Calculated properties

Mn5Si3-type Zr5Si3 (P63/mcm, no. 193), substitutional Ta impurity at the Zr site (TaZr) (8-fold site), 1/20 substitution / r²SCAN+SOC / mean density of states in a window of roughly ±0.4 eV centred on EF 0.482 states/eV per atom
Nb4Mo3Ru7 (P2/m, no. 10) / WC / mean density of states in a window of roughly ±0.4 eV centred on EF 0.714 states/eV per atom
Nb3B2 (P4/mbm, no. 127), substitutional Sn impurity at the Nb site (SnNb) (6-fold site), 1/18 substitution / r²SCAN / mean density of states in a window of roughly ±0.4 eV centred on EF 0.321 states/eV per atom
Pd12Sn3Bi (P4/mmm, no. 123), neutral missing Pd atom (VPd) (site 1 of 5), periodic cell with 32 atoms / TM / mean density of states in a window of roughly ±0.4 eV centred on EF 0.339 states/eV per atom
Nb2WReSe8 (Pmm2, no. 25) / rVV10 / mean density of states in a window of roughly ±0.4 eV centred on EF 0.527 states/eV per atom / spin polarisation near the Fermi level 1.53 % / max. atomic spin moment ms 0.133 μB
cubic perovskite SrFeO3 (Pm-3m), Ge substituting for Fe, 25% Ge / PBEsol / mean density of states in a window of roughly ±0.4 eV centred on EF 0.274 states/eV per atom / spin polarisation near the Fermi level -31.66 % / M_tot per cell 10.44 μB / max. atomic spin moment ms 2.741 μB
BaMg2Ag4 (I4/mmm, no. 139), substitutional Cd impurity at the Mg site (CdMg), 1/8 substitution / SG4 / mean density of states in a window of roughly ±0.4 eV centred on EF 0.392 states/eV per atom
CoTeBr (Pmmn), neutral Te-on-Co antisite, 24-atom cell / r²SCAN+rVV10 / mean density of states in a window of roughly ±0.4 eV centred on EF 0.350 states/eV per atom / spin polarisation near the Fermi level -4.03 % / M_tot per cell 1.475 μB / max. atomic spin moment ms 0.487 μB